First-principles data

[r2SCAN] amorphous InGaO_x (In/Ga = 2/1), 14 non-hydroxyl O atoms (those within 4 Å of the defect) at interstitial H (charge +1; as a hydroxyl; nearest metals In at 2.3 Å, In at 2.6 Å, In at 2.7 Å, In at 2.7 Å and Ga at 3.0 Å) (remark: not checked against measurements; a learned potential made the glass; without the cell's charged background, about 0.2 eV higher per unit of positive charge): average initial-state O 1s BE shift vs. the same atoms in the defect-free cell = 0.07 eV